wurtzite AlN in No. 186, Be incorporated on the Al sublattice adjacent to Li incorporated on the Al sublattice, Q = -1, S = 1, ~C1 | HSE06 | net spin on all the Al atoms: 0.01 electrons | net spin on all the Be atoms: -0.01 electrons | net spin on all the Li atoms: 0.07 electrons | net spin on all the N atoms: 1.93 electrons